Computed values

amorphous SiO₂ with an OH coverage of 4.1 nm⁻², etch step (*O)3Si(OH) + HF(g) + H2O(g) → (*O)2SiF(OH) + *OH + H2O(g) (HF breaking the Si-O back bond, with H2O as the proton's relay), initial first coordination shell of one Si: four O neighbors at 1.60, 1.63, 1.64, 1.64 Å, in-plane cell area 1.45 nm² by transition-state theory on HSE06-D3(BJ)//r²SCAN+rVV10 (remark: r2SCAN+rVV10 missed its lab check on barriers; a higher saddle may lie on the way; one patch of a glass that a learned potential made; one site of one small amorphous model; the products lie above the transition state; the surface is metastable, as it has a lower form) → log10 of the rate coefficient in s⁻¹ for crossing the activation barrier from the adsorbed state, 25 °C -7.8, log10 of the rate coefficient in s⁻¹ for crossing the activation barrier from the adsorbed state, 250 °C 1.0, log10 of the rate coefficient in s⁻¹ for crossing the activation barrier from the adsorbed state, 600 °C 5.6
monoclinic HfO2 in P21/c, Ba on Hf's site next to a vacancy of O, charge -3, spin 1/2, on the O site with 3 Hf at a mean 2.08 Å, about C1 symmetry, nucleus: O with 4 Hf at 2.11 to 2.41 Å, 2.41 Å from the atom with the most spin by DD-PBE0 on HSE06 geometries → isotropic hyperfine parameter a for ¹⁷O -7.31 MHz, anisotropic ¹⁷O hyperfine coupling constant b (A∥ = a + 2b) -1.17 MHz, e²qQ/h for ¹⁷O -0.76 MHz, site spin magnetisation (Voronoi-cell integration) 0.011 electrons
a bilayer of GaSe-type GaInS2 (S-Ga-In-S from the bottom) on HfSe2 in AbC CbbC stacking, sites lettered from the bottom, anions in capitals, strained to a common lattice by HSE06-D3(BJ) on r²SCAN+rVV10 geometries (remark: not checked against measurements; sensitive to the layer spacing, which this method didn't relax) → energy relative to AbC AccA stacking 112.90 meV per unit cell
cubic diamond (C), Sn-Be pair (SnC–BeC), charge +1, spin 1/2, about Cs symmetry, nucleus: C with 3 C at 1.52 to 1.56 Å, 1 Be at 1.70 Å and 1 Sn at 2.25 Å, 3.11 Å from the atom with the most spin, mean of 2 alike by HSE06 → principal ¹³C hyperfine coupling constant of smallest magnitude 13.1 MHz, ¹³C hyperfine principal value A_2 (intermediate in magnitude) 13.3 MHz, ¹³C hyperfine tensor eigenvalue with the largest absolute value 43.0 MHz, core-polarization correction to the ¹³C Fermi-contact hyperfine coupling -11.4 MHz
alpha-Al2O3 in R-3c, Ir on Al's site, charge -1, spin 1/2, about C1 symmetry, nucleus: O with 4 Al at 1.80 to 2.02 Å, 4.3 Å from the atom with the most spin by HSE06 → principal component of A(¹⁷O) with the smallest absolute value -4.96 MHz, ¹⁷O A-tensor eigenvalue of intermediate magnitude -5.04 MHz, principal component of A(¹⁷O) with the largest absolute value -7.12 MHz, core-polarization contribution to the ¹⁷O isotropic hyperfine coupling constant 0.39 MHz
uptake of one C₇H₆O₃ by [TaO(OH)₄(H₂O)]⁻ in water, releasing 2 H₂O and forming [TaO(C₇H₄O₃)(OH)₂(H₂O)]⁻, ligand, in any protonation state: salicylate by DLPNO-CCSD(T)/CBS//B3LYP-D4 plus ωB97M-V/SMD solvation with no outer waters (remark: not checked against measurements, and ωB97M-V/SMD's mean absolute error on binding constants is 9.3 log units) → base-10 logarithm of the equilibrium constant at 25 °C 11.5
nitrogen in-diffusion at Ru(10-10), initial state: most stable surface site, final state: most stable subsurface site down to 2.15 Å, moving atom: the most weakly adsorbed of 7 N per cell (10.1 nm⁻²), others remain adsorbed by RPBE + harmonic transition-state theory on rescaled rev-vdW-DF2 geometries and vibrations (remark: not checked against measurements; metastable, as a structure with two adatoms bonded lies lower; the saddle leads to a state with another adatom moved) → log₁₀ rate constant (s⁻¹) at 200 °C 3.9, log₁₀ rate constant (s⁻¹) at 300 °C 5.5, log₁₀ rate constant (s⁻¹) at 400 °C 6.6
free-standing Hf₀.₅Zr₀.₅O₂ slab (parent phase: monoclinic P21/c, orientation: (111), cation layers: 5), alternating Hf and Zr planes, 4 O per surface per 49 Å² cell replaced by 2 F each by r²SCAN+rVV10 (remark: not checked against measurements) → ECoN in cation layer 1 from the surface (mean of both sides) 6.25, ECoN in cation layer 2 from the surface (mean of both sides) 6.7, ECoN in cation layer 3 from the surface (mean of both sides) 6.7